Calculated properties

[rev-vdW-DF2] WMo2VS8 (space group Pmm2): ΔH_f = -1.02 eV per atom
[r2SCAN+rVV10] InGaZnO₄ (space group R3m, #160) (remark: doubtful: it includes the strain energy of another functional's geometry): ΔH_f = -1.96 eV per atom